Within r2SCAN, Sr$_3$ScRhO$_6$ (space group R-3c) is found to have a density of 5.64 g/cm³, a ΔE vs. competing phases of -54 meV atom⁻¹ and a cohesive energy (E$_{coh}$) of 5.73 eV per atom.